{"formula": "ScPd5Te", "sg": "P4/mmm", "case": "neutral carbon interstitial, 28 atoms per supercell, pure elements as reference", "xc": "hybrid DFT (HSE06)", "remark": "doubtful: it includes the strain energy of another functional's geometry", "E_form [eV]": 3.27}
{"formula": "ordered Ba0.5Sr0.5Se0.75Te0.25", "sg": "Pmmm", "xc": "hybrid DFT (HSE06)", "calculated electronic band gap [eV]": 2.64}
{"formula": "ScRh3B2", "sg": "P6/mmm", "case": "neutral missing scandium atom, 36 atoms/cell", "xc": "DFT (r2SCAN)", "mean outward relaxation of the nearest neighbours around the defect [angstrom]": -0.012, "displacement d_max of the most displaced host atom [angstrom]": 0.297}
{"formula": "Mg2NbN3", "sg": "C2/c", "xc": "TPSS", "directionally averaged hole effective mass (harmonic mean) [mₑ]": 0.634}
{"formula": "NaAgC2N2", "sg": "R-3m", "case": "mercury replacing silver, sublattice concentration 1/4", "xc": "DFT (r2SCAN)", "a-axis lattice constant [angstrom]": 3.559, "unit-cell parameter c [angstrom]": 27.42, "atomic volume change ΔΩ/Ω0 [%]": -2.917}
{"formula": "Pt8Ag(0001)", "sg": "P-31m", "case": "t_film = 6.8 Å", "xc": "SevenNet-l3i5 (machine-learned potential)", "surface energy per unit area [J/m2]": 1.30}
{"formula": "SrPdP(11-20)", "sg": "P6_3/mmc", "case": "t_film = 8.2 Å", "xc": "TM", "work function [eV]": 3.52}
{"formula": "Al3BP3As", "sg": "Pmm2", "case": "selenium replacing arsenic, sublattice concentration 1/4", "xc": "hybrid DFT (HSE06)", "remark": "doubtful", "net spin magnetisation per cell [μ_B]": 0.000, "largest local spin magnetic moment μ_spin [μ_B]": 0.000}
{"formula": "In4Se3S", "sg": "R3m", "case": "neutral In vacancy (site 4 of 4), 32-atom cell", "xc": "rVV10", "calculated widest gap in the density of states around EF [eV]": 0.235, "calculated energy of the lowest unoccupied state relative to the highest occupied state [eV]": 0.000}
{"formula": "TaW7", "sg": "P-4m2", "case": "titanium replacing tantalum, sublattice concentration 1/4", "xc": "N12", "remark": "doubtful: it includes the strain energy of another functional's geometry", "energy of substitution [eV]": -0.07}
{"formula": "As4Se3SBr4", "sg": "Cm", "xc": "rVV10", "directionally averaged hole effective mass (harmonic mean) [mₑ]": 1.875, "excess enthalpy over a mechanical mixture of P21/m AsSBr and P21/m AsSeBr [meV per atom]": 1.160}
{"formula": "BaPbTa15O32", "sg": "R3", "xc": "MACE-MPA-0 (machine-learned potential)", "remark": "doubtful: the cell and its end members may not have kept one structure", "excess enthalpy over a mechanical mixture of R-3 Ba2Ta15O32 and R-3 Pb2Ta15O32 [meV per atom]": -0.022}
{"formula": "MgIn2Ga9", "sg": "P4/mmm", "case": "lead replacing indium, sublattice concentration 1/8", "xc": "mBEEF", "mean density of states in a window of roughly ±0.4 eV centred on EF [states/eV per atom]": 0.371}
{"formula": "ordered In0.4Al0.6P", "sg": "I-4m2", "case": "neutral missing phosphorus atom (next to 2 Al and 2 In), 30 atoms per supercell, pure elements as reference", "xc": "mBEEF", "E_form [eV]": 3.76}
{"formula": "ferroelectric lithium niobate", "sg": "R3c", "case": "potassium replacing niobium, 12.5% K doping", "experimental value": "undoped LiNbO3 (trigonal, R3c): band gap 4.2 eV (single crystal)", "xc": "SOGGA11-X", "remark": "doubtful", "calculated widest gap in the density of states around EF [eV]": 2.699}
{"formula": "ordered Hf0.375Zr0.5Ti0.125N", "sg": "R-3m", "case": "carbon replacing nitrogen (next to 3 Hf and 3 Zr), sublattice concentration 1/16", "xc": "DFT (r2SCAN)", "a-axis lattice constant [angstrom]": 6.407, "unit-cell parameter c [angstrom]": 15.74, "mean distance between the dopant and its 6 nearest neighbours [angstrom]": 2.255, "atomic volume change ΔΩ/Ω0 [%]": 0.550}